{"formula": "Ru (ruthenium metal)", "sg": "No. 194", "case": "Mo impurity on the (0001) surface, molybdenum replacing a surface-layer ruthenium atom at the foot of a close-packed B step with a triangular microfacet, one solute per 8.1 Å of step, on unreconstructed vicinal (01-19) with terraces of mean width 10.5 Å separated by alternating A and B steps", "xc": "DFT (PBEsol)", "remark": "converged only to about 0.04 eV", "ΔΦ relative to the clean surface [eV]": -0.01}
{"formula": "pseudomorphic Ir overlayer on clean TiN(100)", "xc": "r2SCAN+rVV10", "ε = (a_∥ − a_0)/a_0, with a_0 from the film's own fcc (100) [%]": 10.2, "biaxial strain ε vs. bcc (100) at equal volume per atom (tensile > 0) [%]": -1.8}
{"formula": "intermediate that forms as H3PO4 cleaves the Al–O bond of an aqueous Al(OH)F(H2O)-OAl(OH)2(H2O) cluster representing Al2O3", "case": "3 further explicit waters, etchant at 1 mol/L, a path on which the metal first binds the new group; at this point: with the bond whole and a new group other than water on the metal", "xc": "ωB97M-V/SMD//B3LYP-D4", "Al(central)–O(leaving) Wiberg index": 0.39, "q_IAO(central Al) [e]": 1.57, "intrinsic atomic orbital (IAO) charge of the departing oxygen [e]": -0.88}
{"formula": "low-density a-InGaZnO4 model with ρ = 5.24 g·cm⁻³", "case": "Zn atom (bonded to 4 O; 2.16 Å from the defect) at an O vacancy holding one H (charge -1; as H on metal; the missing O was bonded to 2 In and 1 Zn; nearest metals In at 1.6 Å, In at 1.8 Å, Zn at 2.2 Å, Zn at 2.6 Å and In at 3.4 Å)", "xc": "HSE06 on r2SCAN geometries", "remark": "such values missed their lab check; a learned potential made the glass; metals trap two of the electrons, and in HSE06 such forms are almost never as stable as charge +1; the sign means little, as η is near 1", "⁶⁷Zn NQCC (C_Q) [MHz]": -20.6}
{"formula": "fluorinated monoclinic ZrO2(-111), with 18.0 F per nm²", "case": "etch step *ZrF5 + *O + HF(g) + HF(g) → *ZrF5-F + *O-H + HF(g) (HF splitting its H-F bond over ZrF5 and O, with a second HF as the proton's relay), 1.33 nm² surface cell", "xc": "r2SCAN+rVV10", "remark": "other bonds change too; the product isn't quite the equation's; the surface is metastable, as it has a lower form", "ΔZPE of reaction (isolated reactants to isolated products) [eV]": 0.12}
{"formula": "In–N bond cleavage in In(OH)F(H2O)-NHIn(OH)2(H2O) (a cluster model of InN) by HF2⁻ in aqueous solution", "case": "1 M etchant, 3 more waters treated explicitly, bond from the metal to the incoming group forms first", "xc": "ωB97M-V/SMD//B3LYP-D4", "remark": "this method missed its lab check; includes the metal's uptake of water; the metal may hold too few waters; forms with a further bridge, which can be much lower, were left out", "reactant complex (RC) electronic energy relative to infinitely separated reactants [kJ mol⁻¹]": -144.4, "E_el(TS1, In-F formation) − E_el(separated reactants) [kJ mol⁻¹]": -117.3, "electronic energy ΔE of intermediate 1 (bond unbroken, new ligand other than H₂O on the metal centre) with respect to the free reactants [kJ mol⁻¹]": -162.4, "E_el(TS2, In–F forming) − E_el(separated reactants) [kJ mol⁻¹]": -124.9, "second-intermediate electronic energy (bond not yet cleaved, incoming non-water group coordinated to the metal, zero at infinitely separated reactants) [kJ mol⁻¹]": -163.5, "electronic energy change from the separated reactants to transition state 3 (In-N bond dissociation) [kJ mol⁻¹]": -89.8}
{"formula": "4H-silicon carbide", "sg": "No. 186", "case": "Ni-on-Si substitution, at the h site of Si, total magnetic moment 1 μ_B for q = +1 and 2 μ_B for q = 0", "xc": "r2SCAN meta-GGA", "remark": "this method missed its lab check", "(+1/0) charge transition level above the VBM [eV]": 0.32, "(+1/0) charge transition level below the CBM [eV]": 2.29}
{"formula": "gas-phase reaction SiI4 + HF → SiFI3 + HI", "xc": "PBE0-D3(BJ)", "remark": "not checked against measurements; the barrier from the reactants' complex may be much higher", "enthalpy of activation, ΔH‡, at T = 298 K for a single step, with separated reactants as the zero of enthalpy [kJ mol⁻¹]": 118.7, "ΔS^‡ of the elementary step at 298 K and 1 bar, vs. separated reactants [J/(mol K)]": -120}